## MoPd6Al (P4/mmm, No. 123)
PBEsol results
E_f: -0.36 eV per atom